Calculated properties

* α-cristobalite SiO2(101) with 4.9 Q³ silanols/nm², C atom (in a molecule with no bond to the surface; bonded to 3 H and C) of intact adsorbed acetic acid, θ = 0.61 nm⁻²: PBEsol ΔSCF on r²SCAN+rVV10 geometries (remark: its lab check passed, but had no case like this) core-level C 1s binding energy (from the vacuum level of the adsorbate-free surface, calibrated to one measured line) 291.40 eV
* gaseous V(CF3)Cl3, name: trichloro(trifluoromethyl)vanadium: ωB97X-D3(BJ) largest Cl-V-Cl angle 118 degrees